HSE06 predicts that K2TeCl4I2 (space group I4/mmm) has a calculated bandgap energy of 2.23 eV.